Calculated properties

When KFe3CrO7 [P3] is calculated with DFT-r2SCAN, the computed bandgap energy is 0.8 eV.
When Fe₂Mn₄ZnO₇ [C2, no. 5] is calculated with r2SCAN+U, the V/N is 11 Å³/atom.
When Ir₆Mn₆Re [P4/mmm, no. 123] is calculated with DFT-r2SCAN, the largest atomic magnetic moment is 3.62 Bohr magnetons, the magnetisation μ_0M is 0.00 T, the magnitude of the spin polarization at the Fermi level is 0.0 % and the lowest energy among non-FM spin configurations, referenced to FM is -365 meV per magnetic atom.
We ran DFT-PBE on LiSi2B [C2221] and found that its ΔH_f is -0.1 eV atom⁻¹.
We ran DD-r2SCANH with spin-orbit coupling on K₂CdN₁₂ [C222, no. 21] and found that its computed bandgap energy is 6.8 eV.
When CsTaS3 [Cmc21] is calculated with DFT-HSE06, the computed direct gap E_g^dir is 1.27 eV.
We ran DFT-PBE on BeBaAsH [P4/nmm, no. 129] (nonmagnetic calculation) and found that its computed direct gap E_g^dir is 0.97 eV.
We ran r2SCAN+rVV10 on Pd₂I₅Br [C2, no. 5] and found that its density is 6.08 g/cm^3, its formation energy with respect to competing phases is 21 meV per atom and its cohesive energy E_c is 2.42 eV atom⁻¹.
When NiCo₂P [I4̄, no. 82] is calculated with DFT-r2SCAN, the magnetization M is 0.7 μ_B/atom.
When LiOH [Pmc21] is calculated with r2SCAN+rVV10, the magnetization M is 0.0 μ_B/atom.
We ran DFT-r2SCAN on Rb2KAlF6 [Fm-3m] and found that its centre of gravity of the occupied Rb p-orbital PDOS is -7.10 eV and its p-band separation ΔE = E_bottom(F p) − E_top(Rb p) is 4.22 eV.
We ran r2SCAN+rVV10 on Nb₄Cu₃S₈ [P2/m, no. 10] and found that its ΔH_f is -1.0 eV atom⁻¹.
When TiCrCl₆ [R3, no. 146] is calculated with r2SCAN+U, the largest atomic magnetic moment is 2.75 Bohr magnetons, the magnetisation μ_0M is 0.00 T and the lowest energy among non-FM spin configurations, referenced to FM is -2 meV per magnetic atom.
When FeCuCa₂N₂ [P4₂/mcm, no. 132] is calculated with DFT-HSE06, the largest atomic magnetic moment is 2.56 Bohr magnetons, the magnetisation μ_0M is 0.37 T and the lowest energy among non-FM spin configurations, referenced to FM is 18 meV per magnetic atom.
We ran DFT-r2SCAN on PtCsBr₃ [Pm3̄m, no. 221] and found that its V/N is 29 Å³/atom.
When BaFe2S3 [Amm2] is calculated with DFT-r2SCAN, the ΔH_f is -1.2 eV atom⁻¹.